MnPuO6H2 (Cm, No. 8) by r2SCAN meta-GGA -> me* (5° from a*) 0.56 mₑ, electron mass parallel to the b-axis 5.0 mₑ, me* at 5° from c 9.2 mₑ
Co2Rb3F9 (C2, No. 5) by r2SCAN+U -> effective mass of electrons along the crystallographic a axis 39 mₑ, electron mass parallel to the b-axis 41 mₑ
C22H16Cd2N6O8 (P-1) by r2SCAN+rVV10 -> electron effective mass me* at 7° from a 5.3 mₑ, me* at 9° from the (010) plane normal 12 mₑ, electron effective mass at 7° from c* 28 mₑ
Si (Cmcm, No. 63) by r2SCAN meta-GGA -> electron effective mass along c 0.73 mₑ, effective mass of electrons along the crystallographic a axis 0.90 mₑ, electron mass parallel to the b-axis 1.8 mₑ [experiment: Si (phase not stated): electron mass 0.19 m_e (smallest effective mass), electron mass 0.19 m_e (lowest value of the anisotropic mass)]
CaMg2CrN4 (Pmn21) by r2SCAN meta-GGA -> electron effective mass along c 1.9 mₑ, effective mass of electrons along the crystallographic a axis 2.0 mₑ, electron mass parallel to the b-axis 24 mₑ
Cs2InTiBr6 (C2/m) by r2SCAN+U+rVV10 -> electron mass parallel to the b-axis 2.2 mₑ
C8H12Li2N2O13 (P21/m, No. 11) by r2SCAN+rVV10 -> electron mass parallel to the b-axis 1.3 mₑ, me* (5° from a*) 5.3 mₑ, me* at 5° from c 13 mₑ
Rh2O3 (Pbcn, No. 60) by r2SCAN meta-GGA -> effective mass of electrons along the crystallographic a axis 0.83 mₑ, electron effective mass along c 2.0 mₑ, electron mass parallel to the b-axis 2.4 mₑ